[HSE] N on O's site near the interface of amorphous Al2O3 on amorphous InGa3Zn2O8, 1.2 Å into the amorphous Al2O3 from interface 1, at a site bonded to 2 Al + 1 Ga (remark: one site in one model; includes a wider rearrangement of the stack; not converged with the cell's size; an unsure charge correction; this method missed its lab check; includes rebonding): optical (vertical) transition level ε_opt(+5→+4) with respect to the valence band maximum of amorphous InGa3Zn2O8 = 3.32 eV, reorganization energy in the final charge state, q = +5 → +4 = 2.18 eV, total mass-weighted displacement, +5/+4 = 7.6 amu^½ Å
[HSE] oxygen interstitial near the heterointerface of an amorphous HfO2 film on amorphous InGa3Zn2O8, 0.7 Å into the amorphous HfO2 from interface 1, bonded to 2 O at charge +2, bonded to 2 Hf + 2 Zn at charge -2 (remark: one site in one model; includes a wider rearrangement of the stack; not converged with the cell's size; this method missed its lab check; includes rebonding): optical (vertical) transition level ε_opt(+1→0) with respect to the valence band maximum of amorphous InGa3Zn2O8 = 3.94 eV, reorganization energy in the final charge state, q = +1 → 0 = 2.63 eV, total mass-weighted displacement, +1/0 = 25.6 amu^½ Å